| Formula | Case | Functional | Remark | Work function shift ΔΦ on coating (vacuum-level step, excluding band bending) [eV] |
|---|---|---|---|---|
| bare (1̄11)-oriented monoclinic ZrO₂ surface | ordered monolayer of the sulfonic acid C4H10O3S (R-SO3H → RSO3* + H*, R = butyl, H* on a surface anion), areal density 2.25 nm⁻², 1-molecule supercell | rev-vdW-DF2 | this kind of calculation missed its lab check; such changes were mostly too negative | -1.27 |